Q: What does SevenNet-l3i5 (machine-learned potential) give for AgAs4Cu7Sr2 (space group #12) (close pair)?
A: The pair interaction energy (negative = attractive) is 0.057 eV.

Q: What does PET-OMAD-S (machine-learned potential) give for Sr6Ga9Al13Zn2 (space group C2) (middle pair)?
A: The pair interaction energy (negative = attractive) is 0.005 eV.

Q: What does r2SCAN+SOC give for Al4Pt7Sn (space group #8) (middle pair) (remark: doubtful: it includes the strain energy of another functional's geometry)?
A: The pair interaction energy (negative = attractive) is 0.142 eV.

Task: estimate the r2SCAN meta-GGA result for Mg7InCu2Ga2 (space group P1) (middle pair) (remark: doubtful).
Answer: pair interaction energy (negative = attractive) -0.002 eV

Task: estimate the PET-OMat-S (machine-learned potential) result for C4Mg7Pd (space group #227) (far pair).
Answer: pair interaction energy (negative = attractive) -0.682 eV

Q: What does rMS-RPBEl give for Mg7AuC12 (space group P1) (close pair) (remark: doubtful: it includes the strain energy of another functional's geometry)?
A: The pair interaction energy (negative = attractive) is -0.657 eV.

Q: What does MS-B86bl give for N5PSr4Ta2 (space group #15) (far pair) (remark: doubtful: it includes the strain energy of another functional's geometry)?
A: The pair interaction energy (negative = attractive) is -0.450 eV.

Q: What does DFT-LDA give for AsN5TaZr5 (space group #1) (middle pair) (remark: doubtful: it includes the strain energy of another functional's geometry)?
A: The pair interaction energy (negative = attractive) is -1.143 eV.

Q: What does DFT (PBEsol) give for AsGa7InP7 (space group #6) (middle pair) (remark: doubtful: the cells may differ in a second way, such as a distortion that only some of them made, so their differences needn't come from the stated change)?
A: The pair interaction energy (negative = attractive) is 0.088 eV.

Q: What does CHGNet 0.3.0 (machine-learned potential) give for PPb6SnTe6 (space group #1) (close pair)?
A: The pair interaction energy (negative = attractive) is 0.053 eV.

Task: estimate the HSE06 hybrid DFT result for Al8CoRh7 (space group #139) (close pair) (remark: doubtful: it includes the strain energy of another functional's geometry).
Answer: pair interaction energy (negative = attractive) -0.034 eV

Q: What does DFT-LDA give for Ge2Ni5S8Sb (space group #119) (far pair) (remark: doubtful: it includes the strain energy of another functional's geometry)?
A: The pair interaction energy (negative = attractive) is -0.117 eV.